formula & case & method & quadrupole coupling eQVzz/h of ¹¹⁵In [MHz] & field-gradient asymmetry η & net spin on the atom (in its Voronoi cell) [electrons] & net s spin on the atom (in its PAW sphere) [electrons] & net p spin on the atom (in its PAW sphere) [electrons] \\
\hline
bixbyite In$_2$O$_3$ & complex of a fluorine interstitial defect and gallium on the indium site, charge 0, spin 1/2, on the In site with 6 O at a mean 2.18 Å, about C1 symmetry, nucleus: In with 6 O at 2.12 to 2.32 Å, 2.32 Å from the atom with the most spin & HSE06 hybrid DFT & -138 & 0.80 & -0.004 & -0.002 & -0.003 \\